Calculations on gaseous WCl2(NH2) (name: amidodichlorotungsten) with G0W0@ωB97X-D3(BJ)//ωB97X-D3(BJ) (remark: not checked against measurements) yield a binding energy of occupied level 13 (counted from the highest, with levels of like energy grouped) of 17.4 eV, a binding energy of occupied level 14 (counted from the highest, with levels of like energy grouped) of 24.4 eV and a binding energy of occupied level 15 (counted from the highest, with levels of like energy grouped) of 27.0 eV. With G0W0@ωB97X-D3(BJ)//ωB97X-D3(BJ), we obtain for gaseous Ru(EtCp)(CO)2 (name: dicarbonyl(ethylcyclopentadienyl)ruthenium) (remark: not checked against measurements) a binding energy of occupied level 13 (counted from the highest, with levels of like energy grouped) of 13.9 eV, a binding energy of occupied level 14 (counted from the highest, with levels of like energy grouped) of 14.2 eV, a binding energy of occupied level 15 (counted from the highest, with levels of like energy grouped) of 14.8 eV, a binding energy of occupied level 16 (counted from the highest, with levels of like energy grouped) of 15.0 eV, a binding energy of occupied level 17 (counted from the highest, with levels of like energy grouped) of 15.1 eV and a binding energy of occupied level 18 (counted from the highest, with levels of like energy grouped) of 15.3 eV. With G0W0@ωB97X-D3(BJ)//ωB97X-D3(BJ), we obtain for gaseous Al(MeCp)Me (name: methyl(methylcyclopentadienyl)aluminium) (remark: not checked against measurements) a binding energy of occupied level 13 (counted from the highest, with levels of like energy grouped) of 15.1 eV, a binding energy of occupied level 14 (counted from the highest, with levels of like energy grouped) of 16.9 eV, a binding energy of occupied level 15 (counted from the highest, with levels of like energy grouped) of 18.0 eV, a binding energy of occupied level 16 (counted from the highest, with levels of like energy grouped) of 21.4 eV, a binding energy of occupied level 17 (counted from the highest, with levels of like energy grouped) of 21.6 eV and a binding energy of occupied level 18 (counted from the highest, with levels of like energy grouped) of 22.6 eV. Calculations on gaseous HfCl4(OMe2) (name: tetrachloro(dimethyl ether)hafnium) with G0W0@ωB97X-D3(BJ)//ωB97X-D3(BJ) (remark: not checked against measurements) yield a binding energy of occupied level 13 (counted from the highest, with levels of like energy grouped) of 15.5 eV, a binding energy of occupied level 14 (counted from the highest, with levels of like energy grouped) of 17.7 eV, a binding energy of occupied level 15 (counted from the highest, with levels of like energy grouped) of 17.9 eV, a binding energy of occupied level 16 (counted from the highest, with levels of like energy grouped) of 22.8 eV, a binding energy of occupied level 17 (counted from the highest, with levels of like energy grouped) of 24.2 eV and a binding energy of occupied level 18 (counted from the highest, with levels of like energy grouped) of 24.6 eV. With G0W0@ωB97X-D3(BJ)//ωB97X-D3(BJ), we obtain for gaseous CuBr2 (name: copper dibromide) (remark: not checked against measurements) a binding energy of occupied level 13 (counted from the highest, with levels of like energy grouped) of 13.9 eV, a binding energy of occupied level 14 (counted from the highest, with levels of like energy grouped) of 14.4 eV, a binding energy of occupied level 15 (counted from the highest, with levels of like energy grouped) of 14.5 eV, a binding energy of occupied level 16 (counted from the highest, with levels of like energy grouped) of 14.7 eV, a binding energy of occupied level 17 (counted from the highest, with levels of like energy grouped) of 24.0 eV and a binding energy of occupied level 18 (counted from the highest, with levels of like energy grouped) of 24.1 eV. Calculations on gaseous IrMeF3 (name: trifluoro(methyl)iridium) with G0W0@ωB97X-D3(BJ)//ωB97X-D3(BJ) (remark: not checked against measurements; a ground state's spin is unsure) yield a binding energy of occupied level 13 (counted from the highest, with levels of like energy grouped) of 15.3 eV, a binding energy of occupied level 14 (counted from the highest, with levels of like energy grouped) of 15.4 eV, a binding energy of occupied level 15 (counted from the highest, with levels of like energy grouped) of 15.8 eV, a binding energy of occupied level 16 (counted from the highest, with levels of like energy grouped) of 15.8 eV, a binding energy of occupied level 17 (counted from the highest, with levels of like energy grouped) of 16.0 eV and a binding energy of occupied level 18 (counted from the highest, with levels of like energy grouped) of 16.2 eV. Calculations on gaseous LaCp2(SH) (name: bis(cyclopentadienyl)(sulfanyl)lanthanum) with G0W0@ωB97X-D3(BJ)//ωB97X-D3(BJ) (remark: not checked against measurements) yield a binding energy of occupied level 13 (counted from the highest, with levels of like energy grouped) of 20.3 eV, a binding energy of occupied level 14 (counted from the highest, with levels of like energy grouped) of 22.4 eV, a binding energy of occupied level 15 (counted from the highest, with levels of like energy grouped) of 24.3 eV, a binding energy of occupied level 16 (counted from the highest, with levels of like energy grouped) of 25.2 eV, a binding energy of occupied level 17 (counted from the highest, with levels of like energy grouped) of 27.0 eV and a binding energy of occupied level 18 (counted from the highest, with levels of like energy grouped) of 27.5 eV. With G0W0@ωB97X-D3(BJ)//ωB97X-D3(BJ), we obtain for gaseous P(OH)2 (name: dihydroxophosphorus) (remark: not checked against measurements) a binding energy of occupied level 13 (counted from the highest, with levels of like energy grouped) of 21.1 eV, a binding energy of occupied level 14 (counted from the highest, with levels of like energy grouped) of 31.8 eV and a binding energy of occupied level 15 (counted from the highest, with levels of like energy grouped) of 32.8 eV. Calculations on gaseous Rh(SiH3)(CO)2 (name: dicarbonyl(silyl)rhodium) with G0W0@ωB97X-D3(BJ)//ωB97X-D3(BJ) (remark: not checked against measurements) yield a binding energy of occupied level 13 (counted from the highest, with levels of like energy grouped) of 19.6 eV and a binding energy of occupied level 14 (counted from the highest, with levels of like energy grouped) of 35.4 eV. Calculations on gaseous BMe2(OCH2CF3) (name: dimethyl(2,2,2-trifluoroethoxy)borane) with G0W0@ωB97X-D3(BJ)//ωB97X-D3(BJ) yield a binding energy of occupied level 13 (counted from the highest, with levels of like energy grouped) of 16.8 eV, a binding energy of occupied level 14 (counted from the highest, with levels of like energy grouped) of 17.1 eV, a binding energy of occupied level 15 (counted from the highest, with levels of like energy grouped) of 18.1 eV and a binding energy of occupied level 16 (counted from the highest, with levels of like energy grouped) of 19.4 eV. With G0W0@ωB97X-D3(BJ)//ωB97X-D3(BJ), we obtain for gaseous TiCl3(hfac) (name: trichloro(hexafluoroacetylacetonato)titanium) (remark: not checked against measurements) a binding energy of occupied level 13 (counted from the highest, with levels of like energy grouped) of 16.0 eV, a binding energy of occupied level 14 (counted from the highest, with levels of like energy grouped) of 16.6 eV, a binding energy of occupied level 15 (counted from the highest, with levels of like energy grouped) of 16.6 eV, a binding energy of occupied level 16 (counted from the highest, with levels of like energy grouped) of 17.0 eV, a binding energy of occupied level 17 (counted from the highest, with levels of like energy grouped) of 17.4 eV and a binding energy of occupied level 18 (counted from the highest, with levels of like energy grouped) of 17.6 eV. Calculations on gaseous NEtMe (name: ethylmethylaminyl radical) with G0W0@ωB97X-D3(BJ)//ωB97X-D3(BJ) (remark: not checked against measurements) yield a binding energy of occupied level 13 (counted from the highest, with levels of like energy grouped) of 19.7 eV, a binding energy of occupied level 14 (counted from the highest, with levels of like energy grouped) of 21.7 eV, a binding energy of occupied level 15 (counted from the highest, with levels of like energy grouped) of 24.2 eV, a binding energy of occupied level 16 (counted from the highest, with levels of like energy grouped) of 27.5 eV and a binding energy of occupied level 17 (counted from the highest, with levels of like energy grouped) of 28.4 eV. With G0W0@ωB97X-D3(BJ)//ωB97X-D3(BJ), we obtain for gaseous Si(NMe2)(OMe)3 (name: (dimethylamino)trimethoxysilane) a binding energy of occupied level 13 (counted from the highest, with levels of like energy grouped) of 16.6 eV and a binding energy of occupied level 14 (counted from the highest, with levels of like energy grouped) of 17.9 eV. Calculations on gaseous GeCl2(thf) (name: dichloro(tetrahydrofuran)germanium) with G0W0@ωB97X-D3(BJ)//ωB97X-D3(BJ) yield a binding energy of occupied level 13 (counted from the highest, with levels of like energy grouped) of 15.8 eV, a binding energy of occupied level 14 (counted from the highest, with levels of like energy grouped) of 15.9 eV, a binding energy of occupied level 15 (counted from the highest, with levels of like energy grouped) of 16.3 eV, a binding energy of occupied level 16 (counted from the highest, with levels of like energy grouped) of 17.9 eV and a binding energy of occupied level 17 (counted from the highest, with levels of like energy grouped) of 18.4 eV. With G0W0@ωB97X-D3(BJ)//ωB97X-D3(BJ), we obtain for gaseous MoOF3 (name: trifluorooxomolybdenum) (remark: not checked against measurements) a binding energy of occupied level 13 (counted from the highest, with levels of like energy grouped) of 29.6 eV, a binding energy of occupied level 14 (counted from the highest, with levels of like energy grouped) of 36.4 eV and a binding energy of occupied level 15 (counted from the highest, with levels of like energy grouped) of 37.0 eV. With G0W0@ωB97X-D3(BJ)//ωB97X-D3(BJ), we obtain for gaseous LaCl3(C2H4) (name: trichloro(ethylene)lanthanum) (remark: not checked against measurements) a binding energy of occupied level 13 (counted from the highest, with levels of like energy grouped) of 27.2 eV.